Calculated properties

r²SCAN+rVV10 predicts that substitutional indium on the silicon site in Cu2GeLaSi (I4mm) (1 in every 5 substituted) has an electronic density of states near the Fermi level (within about 0.4 eV) of 0.303 states/eV per atom.
HSE gives substitutional cadmium on the gallium site in TlSe-type GaInSe2 (1 in every 8 substituted) an electronic density of states near the Fermi level (within about 0.4 eV) of 0.193 states/eV per atom.
DFT-LDA gives substitutional lead on the titanium site in dititanium carbide (I4_1/amd) (1 in every 16 substituted) an electronic density of states near the Fermi level (within about 0.4 eV) of 0.608 states/eV per atom.
r²SCAN+SOC gives AgTi2 (I4/mmm) an electronic density of states near the Fermi level (within about 0.4 eV) of 0.732 states/eV per atom.